At the r2SCAN meta-GGA level, InOY3 [Pm-3m] shows a formation energy of -1.57 eV/atom.
At the r2SCAN meta-GGA level, La2GaSi2 [Immm] shows an interband ε2 (3 eV) of 15 and an interband ε2 (5 eV) of 9.2.
According to r2SCAN meta-GGA, PbPt5Si [P4/mmm] has a nearest neighbours (Pt–Si) of 2.45 Å and a nearest neighbours (Pt–Pb) of 2.82 Å.
According to HSE06 hybrid DFT, YAuSnTe3 [P21/m] has a calculated least direct gap of 1.13 eV, a calculated band gap with spin-orbit coupling of 0.82 eV and a calculated least direct gap with spin-orbit coupling of 1.02 eV.
At the r2SCAN meta-GGA level, Mo8Mn [I4/mmm] shows an elastic constant (C11) of 407 GPa, an elastic constant (C12) of 147 GPa, an elastic constant (C13) of 150 GPa, an elastic constant (C33) of 442 GPa, an elastic constant (C44) of 98.9 GPa and an elastic constant (C66) of 91.4 GPa.
At the r2SCAN meta-GGA level, Ge4Mn4YZr [P4/mmm] shows an interband ε2 (3 eV) of 15 and an interband ε2 (5 eV) of 9.6.
At the r2SCAN meta-GGA level, Al3CuPd2Zn3 [P-62m] shows an elastic constant (C11) of 222 GPa, an elastic constant (C12) of 112 GPa, an elastic constant (C13) of 89.1 GPa, an elastic constant (C33) of 180 GPa and an elastic constant (C44) of 43.9 GPa.
According to r2SCAN meta-GGA, MgRh4Zn2Si [P4/mmm] has a states at the Fermi level per eV per atom of its element (Rh 4d) of 0.39, a states at the Fermi level per eV per atom of its element (Zn 3d) of 0.014 and a states at the Fermi level per eV per atom of its element (Si 3p) of 0.16.
According to r2SCAN+rVV10, C18H26N2O20Yb2 [P-1] has a field gradient Vzz (N) of -8.39 ×10²¹ V/m², a field gradient's asymmetry (N) of 0.20, a quadrupole coupling size (N) of 4.15 MHz and a highest NQR line (N) of 3.32 MHz.
At the r2SCAN meta-GGA level, FeNi2Pd8 [C2/m] shows a magnetisation of 0.60 T and a spin polarisation at Fermi level of -73 %.
According to r2SCAN+U+rVV10, F8Sn2V [C2/m] has a mean electron effective mass of 40.00 m_e.
According to r2SCAN meta-GGA, Ti2NbIr5 [Pbam] has a volume of 15.0 Å³/atom.
At the r2SCAN meta-GGA level, RhSb2Sc [P-3m1] shows a formation energy of -0.80 eV/atom.
At the r2SCAN+U level, Ga2MgO8V3 [C2/m] shows a states at the Fermi level of 0.029 per eV per atom.
At the r2SCAN meta-GGA level, InO3Sc [R-3] shows a field gradient Vzz (Sc) of 1.97 ×10²¹ V/m², a field gradient's asymmetry (Sc) of 0.00, a quadrupole coupling size (Sc) of 10.5 MHz, a highest NQR line (Sc) of 2.25 MHz, a field gradient Vzz (In) of 4.16 ×10²¹ V/m² and a field gradient's asymmetry (In) of 0.00.
At the r2SCAN+U level, F6GeMn [P2_1/c] shows a distance to the next valence band of its spin of 0.13 eV.
At the r2SCAN meta-GGA level, MgMn4Nb [F-43m] shows a nearest neighbours (Mn–Mn) of 2.48 Å, a nearest neighbours (Mg–Mn) of 2.92 Å and a nearest neighbours (Nb–Mn) of 2.92 Å.
At the r2SCAN meta-GGA level, Mg2Ni2PtZn5 [P4/mbm] shows a mean Bader charge (Mg) of 1.59 e, a mean Bader charge (Ni) of -0.87 e, a mean Bader charge (Pt) of -1.15 e and a mean Bader charge (Zn) of -0.06 e.
At the r2SCAN meta-GGA level, NaPt5Ge2 [Immm] shows a permittivity at 633 nm (ε1) of -2.5 and a permittivity at 633 nm (ε2) of 23.
According to r2SCAN+rVV10, Cl5PaTl [C2/c] has a largest spin moment within a sphere of 0.91 μB, a mean spin splitting in the top 1 eV of filled states of 0.004 eV, a mean spin splitting in the bottom 1 eV of empty states of 0.008 eV and a best other order less best altermagnet of 0.0 meV per magnetic atom.
According to r2SCAN meta-GGA, the 193Ir Mössbauer parameters of Ba3Ge16Ir4 [I4/mmm] has an isomer shift against Ir metal (Ir) of 0.12 mm/s.
At the r2SCAN+rVV10 level, Cl6TaTl [C2/c] shows a formation energy of -1.60 eV/atom.
According to r2SCAN meta-GGA, Ca2InIrN [P4/mmm] has an absorption of a small sphere in water (400 to 700 nm) of 25 μm²/μm³ and an absorption of a small sphere in water (700 to 1350 nm) of 7.0 μm²/μm³.
At the r2SCAN meta-GGA level, Rh5Sc2Si3 [Cmc2_1] shows a states at the Fermi level per eV per atom of its element (Sc 3d) of 0.46, a states at the Fermi level per eV per atom of its element (Rh 4d) of 0.33 and a states at the Fermi level per eV per atom of its element (Si 3p) of 0.22.
According to r2SCAN+U, CaCoF5 [C2/m] has a distance to the next valence band of its spin of 0.01 eV.
At the r2SCAN meta-GGA level, Cs5Tl9 [P-62m] shows a mean Bader basin volume (Cs) of 46.2 Å³ and a mean Bader basin volume (Tl) of 41.1 Å³.
At the r2SCAN+rVV10 level, BaBiSn2 [Cm] shows a volume of 32.4 Å³/atom.
At the r2SCAN+rVV10 shifted to the HSE06 gap level, AgBr5CaK2 [Cmc2_1] shows a refractive index at long wavelengths of 1.78, an electronic permittivity of 3.18, a refractive index at 589 nm of 1.82, a birefringence at long wavelengths of 0.012, a birefringence at 589 nm of 0.015 and a Abbe number of 32.
At the r2SCAN+rVV10 level, C10H14B2CdCl4N2O4 [P-1] shows an electrons per atom (filled shells, N 2p) of 3.5, a band centre from the valence band top (filled shells, N 2p) of -6.94 eV, an electrons per atom (filled shells, H 1s) of 0.6, a band centre from the valence band top (filled shells, H 1s) of -6.43 eV, an electrons per atom (filled shells, Cd 4d) of 10 and a band centre from the valence band top (filled shells, Cd 4d) of -6.27 eV.
According to r2SCAN meta-GGA, CaYCu2Sn2 [P-3m1] has a nearest neighbours (Cu–Sn) of 2.61 Å, a nearest neighbours (Y–Cu) of 3.08 Å and a nearest neighbours (Ca–Sn) of 3.31 Å.
According to r2SCAN meta-GGA, B6Tb [Pm-3m] has a states at the Fermi level of 0.11 per eV per atom.
According to r2SCAN meta-GGA, InPdZr6 [Pm-3] has an elastic constant (C11) of 192 GPa, an elastic constant (C12) of 66.3 GPa and an elastic constant (C44) of 31.6 GPa.